Computed values

reaction of the silicon oxynitride model cluster Si(NH2)(OH)2-OSiH3 with aqueous HF2⁻ to break the Si–O bond, 3 additional explicit water molecules, 1 M etchant, associative mechanism by r2SCAN-D4/SMD//B3LYP-D4 (remark: this method missed its lab check) → Gibbs free energy of the product complex relative to the separated reactants at 25 °C -25.1 kJ mol⁻¹
reaction S2Cl2(g) + e⁻ → SCl⁺(g) + SCl(g) + 2e⁻, parent molecule: disulfur dichloride by PBE0-D3(BJ)//ωB97X-D3(BJ) (remark: not checked against measurements) → thermodynamic threshold (T = 0 K) 12.21 eV
amorphous SiCN:H dielectric whose H atomic fraction is 39% (represented by Si36N22C28H54), reaction Si-CH3 + H2S → Si-SH + CH4 of one molecule with one Si-CH3 bond, scissile bond of 1.87 Å chosen to give a low-energy transition structure, attacked Si center bearing 1 N and 3 C, departing C bearing 3 H and 1 Si, angled 111°, 111° and 112° from that bond by r2SCAN+rVV10 (remark: the glass is a bond-switching model; the highest of 2 saddles; a higher saddle may lie on the way) → calculated band gap Eg at Γ for the transition structure 3.58 eV
a-Si2N2O, reaction Si-O + H2 → Si-H + H-O of one molecule with one Si-O bond, a single 1.64 Å bond, picked for its low TS energy, between the attacked Si (bound to 1 O, 3 N) and the leaving O (bound to 2 Si, bond angle 115°) by r2SCAN+rVV10 (remark: barely checked against measurements; a learned potential made the glass; probably about 0.2 eV too low, to judge by coupled cluster on molecules; the attacked bond doesn't fully break) → reaction barrier measured from the free molecule and the empty glass 1.66 eV, energy barrier relative to the most stable pre-reaction complex at the bond 1.66 eV
amorphous indium gallium zinc oxide with an atomic ratio of In:Ga:Zn = 5:1:6, Zn atom (bonded to 4 O; 3.23 Å from the defect) at interstitial H (charge -1; as H on metal; nearest metals Zn at 1.6 Å, In at 2.0 Å, Zn at 3.0 Å, Ga at 3.1 Å and Zn at 3.2 Å) by HSE06 on r2SCAN geometries (remark: such values missed their lab check; a learned potential made the glass; usually not the lowest form at this charge) → zinc-67 quadrupolar coupling C_Q -23.6 MHz
gas-phase reaction Al(OtBu)3 + H2S → Al(OtBu)2(SH) + tBuOH by ωB97M-V//PBE0-D3(BJ) (remark: not checked against measurements; the saddle lies below the separated products; the reactants first form a complex; the barrier from the reactants' complex may be much higher) → one-step activation enthalpy at 298 K relative to the separated reactants -23.4 kJ mol⁻¹, one-step Gibbs free energy barrier at 298 K and 1 bar relative to the separated reactants 23 kJ mol⁻¹, one-step Gibbs free energy barrier at 500 K and 1 bar relative to the separated reactants 54 kJ mol⁻¹, one-step Gibbs free energy barrier at 700 K and 1 bar relative to the separated reactants 85 kJ mol⁻¹
the gas-phase reaction Zr(CH2tBu)(NMe2)3 → Zr(NMe2)3 + CH2tBu by PBE0-D3(BJ) (remark: not checked against measurements) → enthalpy of bond dissociation at 298 K 282.4 kJ mol⁻¹, reaction entropy at 298 K and 1 bar 199 J/(mol K)
monoclinic hafnium(IV) oxide (#14), O_i-Si_Hf associate, charge -1, spin 1/2, about C1 symmetry, nucleus: O with 3 Hf at 2.09 to 2.15 Å, 4.45 Å from the atom with the most spin by DFT-HSE06 (remark: this charge is never the stable one) → isotropic hyperfine parameter a for ¹⁷O -7.26 MHz, ¹⁷O axial hyperfine parameter b with A∥ = a + 2b -2.60 MHz, CQ(¹⁷O) 1.06 MHz, asymmetry parameter of the electric-field-gradient (EFG) tensor 0.74, Voronoi spin population of the atom 0.014 electrons, l = 0 projected spin population in the atom's PAW sphere 0.001 electrons